{"compound": "trigonal Ga3RuSc3Ge2", "space_group": "#157", "method": "SG4", "density of states within about 0.4 eV of the Fermi level [states/eV per atom]": 0.332}